Computed values

tetragonal PtNi3 (space group I4/mmm), (100) facet, 7.2 Å thick; HSE (remark: doubtful: it includes the strain energy of another functional's geometry); surface energy per unit area: 1.5 J/m^2
tetragonal ZrCo2Ni4 (space group I4/mmm), (101) facet, 11.0 Å thick; HSE (remark: doubtful: it includes the strain energy of another functional's geometry); surface energy per unit area: 1.6 J/m^2